DFT results

Q: What does hybrid DFT (HSE06) give for interstitial H near the GeO₂/Ge(110) interface (0.9 Å into the amorphous GeO2 from interface 2, bonded to 1 O at charge +1, bonded to 1 O at charge -1, Fermi level at the VBM of Ge, against H2 molecules) (remark: one site in one model; includes a wider rearrangement of the stack; the H stays a proton, with its electrons on the stack's own atoms; not checked against measurements)?
A: The defect formation energy in charge state -1 is 0.97 eV.

Q: What does r2SCAN+rVV10//rev-vdW-DF2 give for the reaction Ni(acac)2* → Ni(CH3C(O)CHC(CH2)O)(acac)* + H* on Ni/Si-terminated NiSi(111) precovered with 2.6 N(CH3)2 per nm² (1.54 nm² cell, acac: acetylacetonate) (remark: the same calculation in rev-vdW-DF2 missed its lab check on clean surfaces' barriers; a lower path, on which other bonds change too, may exist; only an estimate, as no saddle converged; it binds differently on the clean surface)?
A: The transition-state energy relative to that on the clean surface, both referenced to the gas phase is 2.40 eV.